Task: estimate the transition-state theory with Eckart tunneling on ωB97M-V//ωB97X-D3(BJ) result for the gas-phase protolysis Ti(CH3)(NH2)Cl2 + NH3 → Ti(CH3)(NH2)2Cl + HCl (remark: this method missed its lab check on rates).
Answer: decadic logarithm of the fraction of reactive collisions in the infinite-pressure limit at 100 °C -13.4, decadic logarithm of the fraction of reactive collisions in the infinite-pressure limit at 200 °C -11.5, decadic logarithm of the fraction of reactive collisions in the infinite-pressure limit at 300 °C -10.2 and decadic logarithm of the fraction of reactive collisions in the infinite-pressure limit at 400 °C -9.3

Q: What does HSE06-D3(BJ)//r2SCAN+rVV10 give for a neutral Te atom on Ge's site in Cl-covered Ge(001)-2×1 (1.28 nm² cell) (remark: r2SCAN+rVV10 missed its lab check; includes a rearrangement of the surface; its electronic state is in doubt)?
A: The segregation energy from layer 9 to layer 3 (beneath a dimer row), negative if favorable is -1.19 eV.

Q: What does DFT (r2SCAN) give for Si-site Sc at an a-type TED in SiC (carborundum) (P6₃mc) (polytype 4H, 1/3⟨11-20⟩(11̄00) slip system, ξ = [0001], minimum-energy core among those found, linear defect density of 1 per 10.1 Å)?
A: The shortest interatomic distance from Sc in the bulk crystal (charge state -1) is 2.11 Å and the q_Löwdin(Sc), bulk, defect charge -1 is 1.06 e.

Q: What does rev-vdW-DF2 give for Pd_5/ML-MoSe₂ (ML = monolayer) (lowest-energy geometry found, no chemical reaction with the support) (remark: the same calculation in r2SCAN+rVV10 missed its lab check)?
A: The energy per atom to break the cluster up completely into isolated adatoms on the surface is 0.32 eV, the energy to remove one atom from the cluster as an isolated adatom is 0.53 eV, the formation energy per metal atom (reference: bulk metal) is 1.54 eV, the cohesive energy per atom of the adsorbed cluster, including its bonding to the surface, vs. free atoms (positive = bound) is 2.49 eV and the energy to split into supported clusters of 3 and 2 atoms is 0.96 eV.